First-principles data

According to r²SCAN, Mn3Ir [I4/mmm] has a density of 10.63 g/cm³, an energy above competing phases of 17 meV/atom, a cohesive energy of 4.55 eV/atom and a states at Fermi level of 0.57 per eV per atom. When Mn3Ir (L12 (AuCu3 type), Pm-3m) is measured, the density is 11070 kg/m³.
According to r2SCAN+DMFT at 600 K with a fixed double counting, MnTiN [P4/nmm] (double counting: fixed, bands: r2scan, kelvin: 600) has a magnetic ions' share of the states at the poorer edge of the gap by DMFT, taken as 0 if there is no gap or a wide band sets it of 0.00 %.